Al3Zn3Zr2 [No. 47], biaxial ε_∥ = -1.5%, (100) plane; DFT (PBEsol); electronic DOS in a window of about ±0.2 eV centered on the Fermi energy 0.296 states/eV per atom; E_strain 5.783 meV per atom; mean biaxial stress (tension positive) -3.709 GPa
B4NP2Sb [No. 156]; PET-OMat-S (machine-learned potential); heat of formation 0.2 eV/atom
Sc3Fe2Co6Ni [R-3m]; DFT (r2SCAN) (remark: doubtful); atomic volume 13 A^3/atom
Mo2ReTe8V [No. 44]; rev-vdW-DF2; m_e* 0.86 m₀
C4MoV3 [No. 139]; DFT (r2SCAN); electronic DOS in a window of about ±0.4 eV centered on the Fermi energy 0.559 states/eV per atom; energy relative to the ordered P4/mmm structure -6.226 meV per atom
HgMgTe2 [No. 31], uniaxial strain ∥ [010]: +1.5%; DFT (r2SCAN); m_e* 0.11 m₀
MgPbSe2 [No. 26]; hybrid DFT (HSE06); heat of formation -0.9 eV/atom
AlCZr3 [No. 221], biaxial ε_∥ = -1%, (001) plane; PET-OMat-S (machine-learned potential); atomic volume 18 A^3/atom